DFT results

Within r2SCAN+U, TlTi2F7 in Cmmm is found to have a calculated band gap of 1.91 eV.

Within r²SCAN, Sc2TiCo3 in Cmmm is found to have a calculated band gap of 0.00 eV.

Within r²SCAN, CaAu4Si2 in Cmmm is found to have a calculated band gap of 0.00 eV.

Within r²SCAN, Ca2PdZn in P2_1/m is found to have a calculated band gap of 0.00 eV.

Within r2SCAN+rVV10, Sr4SnTe5 in I4 is found to have a calculated band gap of 1.92 eV.

GeNb2O6 in R3 was studied in r²SCAN, where its calculated band gap equals 2.28 eV.

Pu(BH4)2 in R-3m was studied in HSE, where its calculated band gap equals 1.05 eV.

Y3ZnIn2 in P-3m1 was studied in r²SCAN, where its calculated band gap equals 0.00 eV.

Within HSE, BaSiP2 in I-42d is found to have a calculated band gap of 1.41 eV.

SrZnAsBr in R-3m was studied in r2SCAN+rVV10, where its calculated band gap equals 0.89 eV.

AuRu2O3F6 in Cm was studied in HSE, where its calculated band gap equals 1.89 eV.

Within HSE, Cs2Hg2PdCl8 in C2/m is found to have a calculated band gap of 3.41 eV.

Ba3Cd2Sb4 in C2/m was studied in r2SCAN+rVV10, where its calculated band gap equals 0.00 eV.

Within HSE, CsVI3 in P63/mmc is found to have a calculated band gap of 3.68 eV.

NbIr2Cu in I4/mmm was studied in r²SCAN, where its calculated band gap equals 0.00 eV.

Ni3ZnSi2 in P6/mmm was studied in r²SCAN, where its calculated band gap equals 0.00 eV.

ZnRu2O6 in P42/mnm was studied in HSE, where its calculated band gap equals 1.42 eV.

Ni2CrSnO6 in R3 was studied in r2SCAN+U, where its calculated band gap equals 0.00 eV.

Within HSE, SrMn4S8 in R-3m is found to have a calculated band gap of 0.00 eV.

Within HSE, SrCu4As2 in R-3m is found to have a calculated band gap of 0.00 eV.

C18H24K2O8S2 in P-1 was studied in HSE, where its calculated band gap equals 5.13 eV.

Within HSE, Sr2Pd(OH)8 in P2_1/c is found to have a calculated band gap of 4.04 eV.

C13H8Br3CuN2O in Pc was studied in HSE, where its calculated band gap equals 2.62 eV.

RaYbAgS3 in C2/m was studied in r²SCAN, where its calculated band gap equals 0.00 eV.

La4Ni2Cu5 in P2/m was studied in r²SCAN, where its calculated band gap equals 0.00 eV.

La3Ga5GeO14 in P321 was studied in HSE, where its calculated band gap equals 5.23 eV.

Within HSE, K3I2Br in P-3m1 is found to have a calculated band gap of 4.94 eV.

Within HSE, TaS4I in C2/c is found to have a calculated band gap of 0.00 eV.

K2CaSnTe4 in I-42m was studied in HSE, where its calculated band gap equals 1.76 eV.

Within HSE, KH2PO4 in P-1 is found to have a calculated band gap of 7.12 eV. As measured, KH2PO4 (I-42d) has a band gap of 6.95 eV (298 K).

Within r2SCAN+rVV10, NaReO2F4 in P-42_1m is found to have a calculated band gap of 3.79 eV.

Within r²SCAN, Pd5Cd in Cmmm is found to have a calculated band gap of 0.00 eV.